Calculated properties

crystal & space group & system & method & remark & formation energy [eV] \\
\hline
GeNb2SiSb2 & P-4m2 & neutral Nb-on-Sb antisite, 24-atom cell, from the pure elements & DFT (r2SCAN) & - & 2.44 \\
ordered ZnS$_{0.75}$Te$_{0.25}$ & No. 115 & neutral vacant tellurium site (VTe), 32-atom cell, μ$_i$ = μ$_i$(pure element) & DFT-PBEsol & - & 2.71 \\
LiH$_3$NI & No. 4 & neutral vacant hydrogen site (VH) (site 2 of 3), 48-atom cell, μ$_i$ = μ$_i$(pure element) & r2SCAN+rVV10 & - & 2.53 \\
Zn$_5$Pd$_6$Hf & No. 65 & neutral vacant palladium site (VPd) (next to 2 Hf, 4 Pd and 6 Zn), 36-atom cell, μ$_i$ = μ$_i$(pure element) & DFT-PBEsol & - & 2.09 \\
Al$_6$Zn$_2$Rh & No. 157 & neutral zinc-on-aluminum antisite defect (ZnAl) (13-fold site), 27-atom cell, μ$_i$ = μ$_i$(pure element) & OFR2 & doubtful: it includes the strain energy of another functional's geometry & 0.21 \\
Pd$_2$Ca$_3$ & No. 148 & neutral interstitial boron (B$_{\mathrm{i}}$), in the palladium-rich limit, using a cell of 30 atoms & DFT-PBEsol & - & 1.38 \\
Os$_2$LaB$_2$ & No. 70 & neutral lanthanum-on-osmium antisite defect (LaOs), 30-atom cell, μ$_i$ = μ$_i$(pure element) & r2SCAN+SOC & doubtful: it includes the strain energy of another functional's geometry & 2.02 \\
ordered Ta$_{0.5}$Nb$_{0.5}$N & No. 164 & neutral nitrogen self-interstitial (N$_{\mathrm{i}}$), 36-atom cell, μ$_i$ = μ$_i$(pure element) & DFT-PBEsol & - & 3.08 \\
ordered In$_{0.375}$Ga$_{0.625}$As & No. 160 & neutral vacant arsenic site (VAs) (site 3 of 8), 48-atom cell, μ$_i$ = μ$_i$(pure element) & DFT (LDA) & doubtful: it includes the strain energy of another functional's geometry & 3.31 \\
Pb4Sn3S4Se3 & Cm & neutral Se vacancy (site 2 of 3), 42-atom cell, from the pure elements & rev-vdW-DF2 & doubtful: it includes the strain energy of another functional's geometry & 2.57 \\
Mo$_2$TiSi$_2$C$_5$ & No. 160 & neutral vacant silicon site (VSi) (site 1 of 2), 40-atom cell, μ$_i$ = μ$_i$(pure element) & PET-OMat-S (machine-learned potential) & - & 5.68 \\
Al$_2$Ag$_6$La & No. 123 & neutral vacant lanthanum site (VLa), 36-atom cell, μ$_i$ = μ$_i$(pure element) & SCAN & doubtful: it includes the strain energy of another functional's geometry & 4.39 \\
CuAu$_3$Mg & No. 15 & neutral vacant magnesium site (VMg), 30-atom cell, μ$_i$ = μ$_i$(pure element) & r2SCAN+SOC & doubtful: it includes the strain energy of another functional's geometry & 1.91 \\
SnIn$_2$ZnO$_6$ & No. 146 & neutral tin self-interstitial (Sn$_{\mathrm{i}}$), 40-atom cell, μ$_i$ = μ$_i$(pure element) & mBEEF & doubtful: it includes the strain energy of another functional's geometry & 6.69 \\
Al$_3$GaP$_3$As & No. 6 & neutral vacant arsenic site (VAs), 32-atom cell, μ$_i$ = μ$_i$(pure element) & MACE-MPA-0 (machine-learned potential) & - & 2.95 \\
La6SnGe & P4/mmm & neutral Ge vacancy, 32-atom cell, from the pure elements & r2SCAN+SOC & - & 3.28 \\